First-principles data

Cd2 Te7 Zn5 (P1), bismuth at the tellurium position (site 7 of 7), substituted fraction x = 1/14 by r²SCAN → unit-cell edge length a 4.362 Å, unit-cell parameter b 7.649 Å, lattice parameter c 13.42 Å, average distance from the dopant site to its 4 nearest neighbors 2.722 Å, relative change in mean atomic volume 0.382 %